Computed values

Al5N4P in I-4m2, neutral nitrogen vacancy (V_{N}) (site 1 of 2), 50-atom cell by r2SCAN => D(E) averaged from about 0.4 eV below to about 0.4 eV above EF 0.100 states/eV per atom
Al9NbTi2 in I4/mmm by r²SCAN+SOC => D(E) averaged from about 0.4 eV below to about 0.4 eV above EF 0.333 states/eV per atom